DFT results

We ran HSE on HfZrTa2O9 (space group Pm) and found that its volume is 14.0 Å³/atom. When cattierite (cobalt disulfide) is calculated with r²SCAN, the bulk modulus is 117 GPa. Measurements on it find a bulk modulus of 118.3 GPa (cattierite, single crystal, linear P-V fit to 3.6 GPa, static compression). When the Cs-Zn-Tl-Sn compound Cs₆ZnTl₆Sn₆ (space group R3̄, no. 148) is calculated with GGA-PBEsol, the density is 6.17 g/cm³ and the energy above competing phases is 13 meV/atom. When the (11-20) surface of RbPbNb3MoO12 (space group R3m) (another cut) is calculated with r²SCAN, the surface energy is 0.44 J/m2. We ran r²SCAN on Sc2O (space group Fd-3m) and found that its resistivity at 300 K of a square wire 8 nm wide in r2SCAN is 96.3 μΩ cm. When sodium tetraselenophosphate(110) surface (space group P4̄2₁c, no. 114) is calculated with r2SCAN+rVV10 (remark: perhaps lowered by a distortion), the surface energy is 0.38 J/m2. When Li₂Ti₃Pt₂AuAl₃ (space group Imm2, no. 44) is calculated with HSE, the calculated band gap is 1.38 eV. We ran HSE06 with spin-orbit coupling where it matters, over all directions on InSbS₃ (space group Pnma, no. 62) (carriers: electrons) and found that its mean electron mass is 0.47 m_e.